{"compound": "ordered Hf0.25Zr0.75Cl2", "space_group": "Cm", "method": "rVV10", "atomic volume [A^3/atom]": 22}
{"compound": "Nb3Mo2Ru (010)", "space_group": "Cmmm", "system": "13.5 Å film", "method": "HSE06 hybrid DFT", "remark": "doubtful: it includes the strain energy of another functional's geometry", "specific surface energy [J/m²]": 2.8}
{"compound": "Ir2Rh (001)", "space_group": "I4_1/amd", "system": "11.4 Å film", "method": "r2SCAN meta-GGA", "average nearest-neighbor distance ⟨d_NN⟩ [Å]": 2.654, "separation of the film's two opposite outermost atomic planes [Å]": 9.424, "smallest interatomic separation [Å]": 2.622}
{"compound": "Zr3V3C", "space_group": "Fd-3m", "method": "optB86b-vdW", "density of states N(E) averaged over approximately E_F ± 0.4 eV [states/eV per atom]": 1.277}
{"compound": "Sc4PtAu2Zn (11-20)", "space_group": "R-3m", "system": "11.7 Å film", "method": "r²SCAN+SOC", "density of states N(E) averaged over approximately E_F ± 0.2 eV [states/eV per atom]": 0.683}
{"compound": "In5As2Sb3", "space_group": "C2/m", "method": "DFT (PBEsol)", "atomic volume [A^3/atom]": 25}
{"compound": "Ta5MoC5", "space_group": "P1", "method": "PET-MAD-S 1.6 (machine-learned potential)", "polycrystalline transverse sound velocity [km/s]": 2.813, "Θ_D (elastic) [K]": 409.4}
{"compound": "SrRu2IrGa4", "space_group": "R-3m", "system": "Mn substituting for Ir, 1 in 4", "method": "DFT (PBEsol)", "remark": "doubtful", "total spin moment m_s of the cell [Bohr magnetons]": 3.615}
{"compound": "KTlO2", "space_group": "R-3m", "method": "HLE16", "computed largest spacing between adjacent energy levels near the Fermi level [eV]": 1.810, "computed E_LUMO − E_HOMO [eV]": 1.810}
{"compound": "Ti2TaBi (110)", "space_group": "P4/mmm", "system": "12.3 Å film", "method": "HISS", "remark": "doubtful: it includes the strain energy of another functional's geometry", "specific surface energy [J/m²]": 1.4}
{"compound": "Au4In3Sb", "space_group": "Cm", "method": "DFT (PBEsol)", "density of states N(E) averaged over approximately E_F ± 0.4 eV [states/eV per atom]": 0.342}
{"compound": "Sc3RhNi2Ge3", "space_group": "Amm2", "method": "AM05", "remark": "doubtful: it includes the strain energy of another functional's geometry", "formation enthalpy [eV atom⁻¹]": -0.9}
{"compound": "Ag2CuSn", "space_group": "P4/mmm", "system": "Cu_{Sn}^0, 32-atom cell", "method": "TM", "density of states N(E) averaged over approximately E_F ± 0.4 eV [states/eV per atom]": 0.295}
{"compound": "Rb8Na4Bi3As", "space_group": "Imm2", "method": "HSE06 hybrid DFT", "remark": "doubtful: it includes the strain energy of another functional's geometry", "E_mix (ref. Rb2NaBi and Rb2NaAs, both P63/mmc) [meV per atom]": 7.735}
{"compound": "LaFe2Si", "space_group": "R3m", "method": "HSE12s", "density of states N(E) averaged over approximately E_F ± 0.2 eV [states/eV per atom]": 0.477, "spin polarization near the Fermi level [%]": 2.61, "largest on-site spin moment [Bohr magnetons]": 2.994}
{"compound": "Fe3As", "space_group": "Pm-3m", "system": "(111) surface, 6.2 Å film", "method": "HSE06 hybrid DFT", "density of states N(E) averaged over approximately E_F ± 0.2 eV [states/eV per atom]": 0.253, "spin polarization near the Fermi level [%]": -30.72, "largest on-site spin moment [Bohr magnetons]": 3.168}
{"compound": "γ-Ba4Ta2O9", "space_group": "P6_3/m", "system": "Ca_{Ba} (site 3 of 3), 1 in 8", "method": "SOGGA11", "remark": "doubtful: it includes the strain energy of another functional's geometry", "energy of substitution [eV]": -0.1}
{"compound": "BiSb3Se6", "space_group": "Cm", "system": "Si_{Sb} (site 3 of 3), 1 in 9", "method": "DFT (PBEsol)", "total spin moment m_s of the cell [Bohr magnetons]": 0.948, "largest on-site spin moment [Bohr magnetons]": 0.172}
{"compound": "Ca2CoPtN", "space_group": "P4/mmm", "system": "v_{N}^0, 30-atom cell", "method": "r²SCAN+rVV10", "remark": "doubtful: the run may have ended in a false, metastable or unconverged electronic or spin state", "spin polarization near the Fermi level [%]": -48.92, "total spin moment m_s of the cell [Bohr magnetons]": 10.83, "largest on-site spin moment [Bohr magnetons]": 1.745}
{"compound": "Sc4Pd2Al", "space_group": "R-3m", "system": "(0001) surface, 14.7 Å film", "method": "HSE06 hybrid DFT", "electron work function [eV]": 2.8}
{"compound": "D019 WIr3", "method": "DFT (PBEsol)", "density of states N(E) averaged over approximately E_F ± 0.4 eV [states/eV per atom]": 0.550}
{"compound": "Ti4Ir3", "space_group": "P63/m", "method": "optB88-vdW", "density of states N(E) averaged over approximately E_F ± 0.4 eV [states/eV per atom]": 0.695}
{"compound": "Fe2P", "space_group": "Pnma", "system": "(100) surface, 11.0 Å film", "method": "DFT (PBEsol)", "average nearest-neighbor distance ⟨d_NN⟩ [Å]": 2.191, "separation of the film's two opposite outermost atomic planes [Å]": 10.21, "smallest interatomic separation [Å]": 2.105}
{"compound": "Zn2CrAl3O8", "space_group": "R-3m", "system": "neutral Zn-on-Al antisite, 28-atom cell", "method": "HSE06 hybrid DFT", "computed largest spacing between adjacent energy levels near the Fermi level [eV]": 3.503, "computed E_LUMO − E_HOMO [eV]": 0.000, "total spin moment m_s of the cell [Bohr magnetons]": 5, "largest on-site spin moment [Bohr magnetons]": 2.344}
{"compound": "TaSiC2", "space_group": "R3m", "system": "Ta_{Si}^0, 28-atom cell", "method": "r2SCAN meta-GGA", "mean outward relaxation of the nearest neighbours around the defect [Å]": 0.143, "maximum change in position of a host atom [Å]": 0.182}
{"compound": "tantalum monophosphide", "space_group": "I4_1md", "system": "Al_{i}^0, 36-atom cell, P-rich", "method": "DFT (PBEsol)", "remark": "doubtful", "E_f [eV]": 3.5}
{"compound": "In2AlGaSe4", "space_group": "P1", "method": "DFT (PBEsol)", "incompressibility [GPa]": 23}
{"compound": "ordered Ge0.25Si0.75", "space_group": "Pm", "system": "P_{Ge} (next to 4 Si), 1 in 8", "method": "r2SCAN meta-GGA", "energy of substitution [eV]": 0.2}
{"compound": "MgCdZn2S4", "space_group": "I-42m", "system": "Hg_{Zn}, 1 in 8", "method": "HISS", "computed largest spacing between adjacent energy levels near the Fermi level [eV]": 3.414, "computed E_LUMO − E_HOMO [eV]": 3.414}
{"compound": "TaSn2 (100)", "space_group": "Fddd", "system": "7.0 Å film", "method": "DFT (PBEsol)", "specific surface energy [J/m²]": 1.6}
{"compound": "C", "space_group": "Fd-3m", "system": "Be substituting for C, 1 in 54", "method": "TASK", "remark": "doubtful: the moment doesn't fit the electron count, so bands are partly filled on this k-mesh", "total spin moment m_s of the cell [Bohr magnetons]": 1.197, "largest on-site spin moment [Bohr magnetons]": 0.176}
{"compound": "silver monobromide", "system": "(110)-oriented film, about 14 Å thick", "method": "revTPSS", "electron affinity (EA) [eV]": 4.4}